Crystal & Symmetry & Case & Theory & Remark & Result & observed \\
\hline
PtAg3 & Pm-3m & +2.25% biaxial strain in the (001) plane & DFT-PBEsol & - & mass density 13.26 g/cm3; average nearest-neighbor distance 2.818 Å; shortest center-to-vertex distance in the Ag coordination polyhedron 2.818 Å; maximum first-shell bond length around silver 2.898 Å; relative change in the (001) interplanar spacing -3.460 % & - \\
Cu & R-3m & - & DFT-PBEsol & - & mass density 9.294 g/cm3; average nearest-neighbor distance 2.518 Å; a-axis lattice constant 2.525 Å; c lattice constant 18.50 Å; average Cu-site bond length (12 nearest neighbors) 2.523 Å & Cu (fcc, Fm-3m): density = 8.93 g/cm³ \\
Ti$_{3}$AlN & Pm$\bar{3}$m & under biaxial strain of +1.5% in the (001) plane & DFT-PBEsol & - & mass density 4.416 g/cm3; average nearest-neighbor distance 2.214 Å; shortest center-to-vertex distance in the N coordination polyhedron 2.013 Å; maximum first-shell bond length around nitrogen 2.076 Å; relative change in the (001) interplanar spacing -1.622 % & - \\
vacancy-ordered double perovskite Cs$_{2}$HfCl$_{6}$ & - & - & DFT-PBEsol & - & mass density 3.960 g/cm3; average nearest-neighbor distance 2.715 Å; a-axis lattice constant 10.33 Å; average Hf-site bond length (6 nearest neighbors) 2.447 Å & density = 3.9 g/cm³ (single crystal), a = 10.395 Å (K2PtCl6 type) \\
Zn$_{2}$TeS & Cm & - & DFT-r2SCAN & - & mass density 5.087 g/cm3; average nearest-neighbor distance 2.415 Å; a-axis lattice constant 7.037 Å; lattice constant b 12.13 Å; c lattice constant 6.662 Å; conventional unit cell angle β 90.01 ° & - \\
ZrNbC$_{2}$ & R$\bar{3}$m & - & DFT-PBEsol & - & mass density 7.354 g/cm3; average nearest-neighbor distance 2.256 Å; a-axis lattice constant 3.210 Å; c lattice constant 15.80 Å; average Zr-site bond length (6 nearest neighbors) 2.310 Å & - \\
MgCd$_{3}$O$_{4}$ & Pm & - & DFT-PBEsol & - & mass density 5.852 g/cm3; average nearest-neighbor distance 2.083 Å; a-axis lattice constant 5.619 Å; lattice constant b 3.500 Å; c lattice constant 6.140 Å; conventional unit cell angle β 90.27 ° & - \\
Li$_{2}$V$_{2}$O$_{3}$Te$_{3}$ & R3 & - & DFT-PBEsol & - & mass density 5.169 g/cm3; average nearest-neighbor distance 2.188 Å; a-axis lattice constant 5.570 Å; c lattice constant 19.60 Å; average V-site bond length (3 nearest neighbors) 1.876 Å & - \\
cubic perovskite SrRuO$_{3}$ & - & - & DFT-PBE & - & mass density 6.297 g/cm3; average nearest-neighbor distance 2.148 Å; a-axis lattice constant 3.967 Å; average Ru-site bond length (6 nearest neighbors) 1.983 Å & SrRuO3 (orthorhombic perovskite, Pnma): density = 6518 kg/m³ \\
SnTiMoTe$_{6}$ & Cm & - & rev-vdW-DF2 & - & mass density 6.924 g/cm3; average nearest-neighbor distance 2.781 Å; a-axis lattice constant 14.70 Å; lattice constant b 3.733 Å; c lattice constant 9.225 Å; conventional unit cell angle β 103.0 ° & - \\
YGa$_{3}$N$_{4}$ & P$\bar{6}$m2 & - & DFT-PBE & - & mass density 5.616 g/cm3; average nearest-neighbor distance 2.092 Å; a-axis lattice constant 3.676 Å; c lattice constant 8.946 Å; average Y-site bond length (3 nearest neighbors) 2.123 Å & - \\
TaNbN$_{2}$ & P3m1 & - & DFT-PBEsol & - & mass density 9.765 g/cm3; average nearest-neighbor distance 1.970 Å; a-axis lattice constant 3.138 Å; c lattice constant 6.017 Å; average Nb-site bond length (4 nearest neighbors) 2.067 Å & - \\
InB3N4 & P-43m & - & DFT-PBE & - & mass density 5.182 g/cm3; average nearest-neighbor distance 1.716 Å; a-axis lattice constant 4.024 Å; average B-site bond length (4 nearest neighbors) 1.679 Å & - \\
W2V2S3Se5 & P3m1 & - & PBE+D3(BJ) & - & mass density 7.176 g/cm3; average nearest-neighbor distance 2.440 Å; a-axis lattice constant 3.232 Å; c lattice constant 24.57 Å; average V-site bond length (6 nearest neighbors) 2.415 Å & - \\
Cu$_{3}$Co & P4/mmm & - & DFT-PBE & - & mass density 8.811 g/cm3; average nearest-neighbor distance 2.494 Å; a-axis lattice constant 4.271 Å; c lattice constant 2.579 Å; average Cu-site bond length (8 nearest neighbors) 2.494 Å & - \\
lonsdaleite-type Sn & - & - & DFT-PBEsol & doubtful & mass density 5.696 g/cm3 & Sn (β, I41/amd): density = 7298.4 kg/m³ (288 K) \\